PBE+D3(BJ) predicts that Sb at the S position (next to 3 Hf) in trigonal HfZrS4 (P-3m1, no. 164) (1/16 substitution) (remark: doubtful) has a net spin magnetic moment per cell of 0.479 Bohr magnetons and a largest on-site spin moment of 0.101 Bohr magnetons.
r2SCAN predicts that a neutral Sn vacancy (4-fold site) in gamma-Sn3N4 (28 atoms per supercell) has a net spin magnetic moment per cell of 4.001 Bohr magnetons.
PBEsol predicts that rhombohedral HfZrTa2Nb2V2C8 (R3m, no. 160) has a formation energy per atom of -0.7 eV atom⁻¹.
MACE-MPA-0 (machine-learned potential) gives the (100) surface of YZnAsO (P4/nmm) (4.0 Å film) a surface energy γ of 0.7 J/m².
MACE-MPA-0 (machine-learned potential) gives a (11-20) slab of rhombohedral Zr2NC (R-3m, no. 166) (8.2-Å-thick slab) a surface energy γ of 2.9 J/m².
PBEsol predicts that neutral interstitial H in orthorhombic Sn3SiO8 (Cmmm, no. 65) (relative to the pure elements, supercell of 24 atoms) has a formation enthalpy of 0.9 eV.
AM05 gives C54-TiSi2 a density of states within about 0.2 eV of the Fermi energy of 0.358 states/eV per atom.
vdW-DF-cx predicts that Pb at the Sb position in hexagonal SbVS4 (P-6m2, no. 187) (1/4 substitution) (remark: doubtful) has a net spin magnetic moment per cell of 1.786 Bohr magnetons.